{"formula": "TeAsI", "sg": "No. 11", "xc": "r2SCAN+D3(BJ)", "formation energy per atom [eV atom⁻¹]": -0.24}
{"formula": "ordered Mg0.8Zn0.2Te", "sg": "No. 166", "xc": "OFR2", "remark": "doubtful: it includes the strain energy of another functional's geometry", "formation energy per atom [eV atom⁻¹]": -0.73}
{"formula": "Nb6MoPd", "sg": "No. 65", "xc": "SCAN", "remark": "doubtful: it includes the strain energy of another functional's geometry", "formation energy per atom [eV atom⁻¹]": -0.14}
{"formula": "Mg2Sc3AlO8", "sg": "No. 166", "xc": "PBEsol", "formation energy per atom [eV atom⁻¹]": -3.27}
{"formula": "FeV2TeS5", "sg": "No. 8", "xc": "rVV10", "formation energy per atom [eV atom⁻¹]": -0.62}
{"formula": "C2HgN2Te2", "sg": "No. 64", "xc": "r2SCAN+D3(BJ)", "formation energy per atom [eV atom⁻¹]": 0.61}
{"formula": "HfAl3C3Si", "sg": "No. 160", "xc": "PBEsol", "formation energy per atom [eV atom⁻¹]": -0.06}
{"formula": "Ce2FeRuSi2", "sg": "No. 115", "xc": "MACE-MPA-0 (machine-learned potential)", "formation energy per atom [eV atom⁻¹]": -0.65}
{"formula": "Ni6In", "sg": "No. 148", "xc": "r²SCAN", "formation energy per atom [eV atom⁻¹]": 0.14}
{"formula": "Ca4NiSe6", "sg": "No. 167", "xc": "PBEsol", "formation energy per atom [eV atom⁻¹]": -1.41}
{"formula": "ZnMnGe", "sg": "No. 129", "xc": "WC", "remark": "not the ground state; doubtful: it includes the strain energy of another functional's geometry", "formation energy per atom [eV atom⁻¹]": -0.08}
{"formula": "Rb2CdPbTe4", "sg": "P42/mcm", "xc": "LDA", "remark": "doubtful: it includes the strain energy of another functional's geometry", "formation energy per atom [eV atom⁻¹]": -0.50}
{"formula": "Hf5WCo4", "sg": "No. 123", "xc": "MS-PBEl", "remark": "doubtful: it includes the strain energy of another functional's geometry", "formation energy per atom [eV atom⁻¹]": -0.38}
{"formula": "indium tantalate (InTaO4)", "sg": "No. 36", "xc": "r2SCAN+rVV10", "remark": "doubtful: it includes the strain energy of another functional's geometry", "formation energy per atom [eV atom⁻¹]": -2.56}
{"formula": "LiNbRuPb", "sg": "F-43m", "xc": "RPA@r2SCAN", "remark": "doubtful: it includes the strain energy of another functional's geometry", "formation energy per atom [eV atom⁻¹]": -0.17}
{"formula": "GaNi6Si", "sg": "No. 123", "xc": "PET-OMat-S (machine-learned potential)", "formation energy per atom [eV atom⁻¹]": -0.37}